hexagonal delafossite ScCuO2, O-site P, 1/16 substitution by HSE06 => computed widest band gap in the vicinity of the Fermi level 2.282 eV, cell spin magnetic moment 1 μB, highest spin moment of any atom 0.288 μB [experimental value: undoped ScCuO2 (phase not stated): optical gap 3.3 eV]